1. diamond cubic elemental silicon, nearest-neighbor As(Si)–N(i) pair, charge +1, spin 1/2, about C1 symmetry, nucleus: Si with 4 Si at 2.36 to 2.45 Å, 5.67 Å from the atom with the most spin: HSE06 hybrid DFT (remark: this charge is never the stable one; the isotropic part lacks core polarization) principal ²⁹Si hyperfine value (smallest in size) -80.4 MHz, principal ²⁹Si hyperfine value (middle in size) -81.3 MHz, principal ²⁹Si hyperfine value (largest in size) -102 MHz